Computed values

Within SCAN, TaSi$_{3}$C$_{2}$Ge$_{2}$ (P3m1) (remark: doubtful: it includes the strain energy of another functional's geometry) is found to have a formation energy of 0.16 eV/atom.